Simulation summary

Formula	System	Functional	Remark	Result
N_Si + H near the SiO2/Si(001) interface (model 3)	7.3 Å into the Si from interface 1	HISS	one site in one model; not checked against measurements	binding energy (positive if bound) relative to a free H atom (charge +1 before and after) 2.37 eV
V_O–H pair near the orthorhombic Hf0.5Zr0.5O2(100)/amorphous SiO2 heterointerface	5.7 Å into the amorphous SiO2 from interface 1	r²SCAN	one site in one model; not checked against measurements	binding energy (positive if bound) relative to a free H atom (charge 0 before and after) 2.10 eV; binding energy (positive if bound) relative to a free H atom (Fermi level at the CBM of orthorhombic Hf0.5Zr0.5O2) 2.10 eV
O on N's site with added H near the interface of Al2O3 on GaN(0001)	4.1 Å into the GaN from interface 1, the Ga face, (0001), of GaN against Al2O3	HSE06	one site in one model; the passivant doesn't stay bonded at the defect; not checked against measurements	binding energy (positive if bound) relative to a free H atom (Fermi level at the CBM of GaN) 1.63 eV
H-containing Si vacancy near the interface of Si4O5N2 on (001) Si	1.0 Å into the Si from interface 1	HSE06	one site in one model; its rebonding leaves an atom further out short of a bond; the passivant doesn't stay bonded at the defect; not checked against measurements	binding energy (positive if bound) relative to a free H atom (charge +2 before and after) 2.22 eV
O-deficient site (V_O) with added H close to the a-HfO2/a-Al2O3 interface	0.1 Å into the amorphous Al2O3 from interface 1	r²SCAN	one site in one model; a lower structure may be missing; the passivant doesn't stay bonded at the defect; not checked against measurements	binding energy (positive if bound) relative to a free H atom (charge +2 before and after) 0.82 eV
Si dangling bond (backed by two Si and one O) with added H near the interface of SiO2 on Si0.75Ge0.25(001) strained to Si	0.8 Å into the Si0.75Ge0.25 from interface 2	HISS	one site in one model; a lower structure may be missing; the same calculation in HSE06 missed its lab check	binding energy (positive if bound) relative to a free H atom (charge 0 before and after) 3.39 eV; binding energy (positive if bound) relative to a free H atom (Fermi level at the VBM of Si0.75Ge0.25) 2.97 eV; binding energy (positive if bound) relative to a free H atom (Fermi level at mid-gap of Si0.75Ge0.25) 3.39 eV; binding energy (positive if bound) relative to a free H atom (Fermi level at the CBM of Si0.75Ge0.25) 3.39 eV
P on C's site with added H near the SiO2/4H-SiC(11-20) interface	2.1 Å into the 4H-SiC from interface 1	HSE06	one site in one model; includes a wider rearrangement of the stack; not checked against measurements	binding energy (positive if bound) relative to a free H atom (Fermi level at the VBM of 4H-SiC) 3.16 eV
C dangling bond (backed by three C) with added H near the interface of SiO2 on diamond(111)	0.9 Å into the diamond from interface 1	HISS	one site in one model; a lower structure may be missing; not checked against measurements	binding energy (positive if bound) relative to a free H atom (charge 0 before and after) 4.55 eV; binding energy (positive if bound) relative to a free H atom (Fermi level at the VBM of diamond) 4.47 eV; binding energy (positive if bound) relative to a free H atom (Fermi level at mid-gap of diamond) 4.55 eV; binding energy (positive if bound) relative to a free H atom (Fermi level at the CBM of diamond) 2.26 eV